First-principles data

With DFT (r2SCAN), we obtain for Zn5SSe2Te2 (Imm2) (-0.8% uniaxial strain along [100]) a hole mass (harmonic mean over directions) of 0.283 m_e, an energy relative to the unstrained cell of 0.430 meV/atom and a uniaxial stress, positive in tension of -0.652 GPa. Experimentally, C (diamond, Fd-3m) has a hole mass of 0.75 m_e (298 K), a shear modulus of 535.7 GPa (isotropic polycrystal average) and a Young's modulus of 1000 GPa (type IIa). Calculations on hexagonal diamond (C) with DFT-PBEsol yield a hole mass (harmonic mean over directions) of 0.442 m_e, a shear modulus (Hill average) of 533.4 GPa, a Young's modulus (Hill average) of 1147 GPa, an elastic constant C11 of 1217 GPa and an elastic constant C12 of 106.8 GPa. Calculations on SnPbSeTe (R3m) with DFT (r2SCAN) (remark: doubtful) yield a hole mass (harmonic mean over directions) of 0.095 m_e. Calculations on CdCsBr3 (P63/mmc) (ε = +1% along [0001], all other strain components zero) with DFT-PBEsol (remark: doubtful) yield a hole mass (harmonic mean over directions) of 0.930 m_e. As measured, unstrained SiC (4H, P63mc) has a hole mass of 1 m_e (density-of-states). Calculations on 24R-SiC (+1.2% [0001]/[1-100] shear strain) with DFT (LDA) yield a hole mass (harmonic mean over directions) of 0.710 m_e, an energy relative to the unstrained cell of 0.756 meV/atom and a shear stress of 1.975 GPa. Calculations on Bi3InS3Se3 (R3m) with DFT (LDA) yield a hole mass (harmonic mean over directions) of 0.616 m_e. Calculations on wolframite-type WNiO4 (under uniaxial strain of -2.4% in the [001] direction) with DFT (r2SCAN) (remark: doubtful) yield a hole mass (harmonic mean over directions) of 1.063 m_e. Calculations on ZnIn2SiO6 (R-3) (+2% biaxial strain in the (0001) plane) with DFT-PBE (remark: doubtful) yield a hole mass (harmonic mean over directions) of 2.117 m_e. Calculations on Sr2AlNbO6 (P4/mmm) with DFT (r2SCAN) (remark: doubtful) yield a hole mass (harmonic mean over directions) of 1.371 m_e. With GLLB-SC, we obtain for BaSrTi2O6 (I4mm) (+4.5% uniaxial strain along [100]) a hole mass (harmonic mean over directions) of 1.379 m_e. With LAK, we obtain for Zr2PbBaO6 (P4/mmm) (+1% biaxial strain parallel to (001), zero out-of-plane strain) (remark: doubtful) a hole mass (harmonic mean over directions) of 1.617 m_e. With DFT-PBEsol, we obtain for Sn4S7Se (P3m1) a hole mass (harmonic mean over directions) of 0.559 m_e. With DFT-PBEsol, we obtain for TaSbO5 (I4mm) (remark: doubtful) a hole mass (harmonic mean over directions) of 1.438 m_e. Calculations on GeSi9 (R3m) with DFT (LDA) yield a hole mass (harmonic mean over directions) of 0.206 m_e. With DFT-PBEsol, we obtain for HfLi8O6 (R-3) (+2% isotropic strain within the (0001) plane) a hole mass (harmonic mean over directions) of 1.214 m_e, an energy relative to the unstrained cell of 4.415 meV/atom and a mean in-plane stress, positive in tension of 3.820 GPa. Calculations on Al3In2Sc3N8 (Cm) (+2.25% biaxial strain parallel to (010), zero out-of-plane strain) with DFT-PBE yield a hole mass (harmonic mean over directions) of 0.488 m_e, an energy relative to the unstrained cell of 13.04 meV/atom and a mean in-plane stress, positive in tension of 8.113 GPa. With GFN1-xTB (tight binding), we obtain for GeSi2 (P3m1) (ε = +2% along [0001], all other strain components zero) a hole mass (harmonic mean over directions) of 0.246 m_e, an energy relative to the unstrained cell of 4.066 meV/atom and a uniaxial stress, positive in tension of 2.811 GPa. With DFT-PBE, we obtain for AlGaLi2O4 (C2/m) (+2% isotropic strain within the (001) plane) (remark: doubtful) a hole mass (harmonic mean over directions) of 1.281 m_e. Calculations on BiLiO3 (R-3c) (at 2.5 gigapascals) with DFT-PBEsol (remark: doubtful) yield a hole mass (harmonic mean over directions) of 2.490 m_e. Calculations on a two-dimensional crystal of MoWSe4 (lattice parameters set to WMoS4 values) with DFT-PBE yield a hole mass (harmonic mean over directions) of 0.635 m_e. With DFT-PBEsol, we obtain for Al3In3PAs5 (Cm) (under uniaxial strain of -4.5% in the [001] direction) a hole mass (harmonic mean over directions) of 0.139 m_e, an energy relative to the unstrained cell of 15.25 meV/atom and a uniaxial stress, positive in tension of -4.393 GPa. With DFT-PBE, we obtain for SnSi3O8 (P3m1) a hole mass (harmonic mean over directions) of 2.177 m_e. Calculations on Zn8S5Se3 (P3m1) with DFT-PBEsol yield a hole mass (harmonic mean over directions) of 0.386 m_e, a shear modulus (Hill average) of 32.07 GPa, a Young's modulus (Hill average) of 83.92 GPa, an elastic constant C11 of 118.5 GPa and an elastic constant C12 of 55.45 GPa. With LAK, we obtain for Mg2P2O7 (C2/m) (on the lattice of Mg2As2O7) a hole mass (harmonic mean over directions) of 2.613 m_e. Calculations on Sn2OH2 (C2/m) (+1.5% biaxial strain in the (010) plane) with PBE+D2 yield a hole mass (harmonic mean over directions) of 0.308 m_e. With DFT-PBEsol, we obtain for In2Al3NP4 (Cm) (+2% biaxial strain in the (010) plane) (remark: doubtful: the gap is so narrow that the bands may be inverted) a hole mass (harmonic mean over directions) of 0.408 m_e. With GFN1-xTB (tight binding), we obtain for WSSe (P-3m1) a hole mass (harmonic mean over directions) of 0.726 m_e. Calculations on Zr2O3S (Pmm2) (-2% isotropic strain within the (001) plane) with DFT-PBE (remark: doubtful) yield a hole mass (harmonic mean over directions) of 1.296 m_e. With DFT-PBE, we obtain for Cd3Mg2SeTe4 (Cm) (ε = +3% along [010], all other strain components zero) a hole mass (harmonic mean over directions) of 0.265 m_e, an energy relative to the unstrained cell of 5.074 meV/atom and a uniaxial stress, positive in tension of 1.690 GPa. With PBE+D3(BJ), we obtain for Sn4ZrS8Se2 (P3m1) (+1.5% biaxial strain parallel to (0001), zero out-of-plane strain) (remark: doubtful) a hole mass (harmonic mean over directions) of 0.721 m_e. Calculations on BaSrZr2O6 (Amm2) (+1.2% biaxial strain in the (001) plane) with DFT (r2SCAN) (remark: doubtful) yield a hole mass (harmonic mean over directions) of 1.358 m_e. Calculations on HfGeO4 (I41md) with PBEsol+U yield a hole mass (harmonic mean over directions) of 1.759 m_e.